Computed values

With derived from Berry phases for the Born charges (r²SCAN+U), we obtain for Ba2V3O9 (P21) a max. principal BEC of V of 5.62 e.

With r²SCAN+rVV10, we obtain for the CuHg2AlSe4(001) surface (I-42m) a surface energy per unit area of 0.35 J/m2.

Calculations on CuAlTeSe (Cc) with a fit to the RPA's screening (on r²SCAN's bands) yield a range-separation parameter of the model dielectric function of 1.20 Å⁻¹.

Calculations on CuGaSnSe4 (I-4) with phonons at Γ and the response to a field (r²SCAN) yield a static dielectric constant used in AMSET of 11.6 and an effective polar-optical-phonon (POP) energy of 25 meV.

With r²SCAN+rVV10, we obtain for RuGa2 (Fddd) a bulk modulus K of 186 GPa.

With r2SCAN, we obtain for AgZn2BO4 (I-42m) an E_form of -1.63 eV per atom.

With AMSET without the carriers' screening of phonons (r²SCAN's bands fitted to HSE06's, with spin-orbit coupling), we obtain for LiSrSb (Pnma) an AMSET-calculated hole mobility μh at 900 K of 18 cm²/(V s), a maximum p-type power factor at 900 K from AMSET of 6.6 μW/(cm K²), an AMSET thermopower at 900 K for 10¹⁹ cm⁻³ hole doping of 333 μV K⁻¹, a maximum p-type thermoelectric figure of merit at 900 K (assumed κL) of 0.42, an AMSET hole mobility along the second-best axis at 900 K of 16 cm²/(V s) and an intrinsic hole–polar-phonon scattering rate at 900 K of 249.9 per ps.

Calculations on silicon disulfide (SiS2) (Fd-3m) with r2SCAN yield a total magnetic moment per atom of 0.00 Bohr magnetons per atom.